In2GaNSb2 in P3m1, #156 by GGA-PBEsol => formation energy 0.19 eV per atom
Hg2SSe in P3m1 by GGA-PBE => formation energy -0.15 eV per atom
SrZrGaSb in Amm2, #38 by SevenNet-0 (machine-learned potential) (remark: doubtful: it relaxed to a cell whose proportions differ from the given one's by over 8%) => formation energy -0.50 eV per atom
CuInTe2, 2D sheet by PET-MAD-S 1.6+D3(BJ) (machine-learned potential) => formation energy -0.10 eV per atom
CsK2Mn2O4 in Fddd, #70 by PBE+U => formation energy -1.70 eV per atom
GeSiO4 in P321 by rev-vdW-DF2 (remark: doubtful: it includes the strain energy of another functional's geometry) => formation energy -2.23 eV per atom
ScYAl2O6 in P-3m1, #164 by GGA-PBE => formation energy -3.25 eV per atom
Sc5GaN6 in P-6m2, #187 by GGA-PBEsol => formation energy -1.63 eV per atom
CoNiSi4 in R-3m by MACE-MPA-0 (machine-learned potential) => formation energy -0.44 eV per atom
zinc-blende BP in F-43m by GGA-PBE => formation energy -0.42 eV per atom; vs measured: formation enthalpy = -27.6 kcal/mol (cubic, 298 K)
HfTiSi4 in Amm2 by GGA-PBEsol => formation energy -0.66 eV per atom
CoNiCu in C2, #5 by r2SCAN+rVV10 (remark: doubtful: it includes the strain energy of another functional's geometry) => formation energy 0.10 eV per atom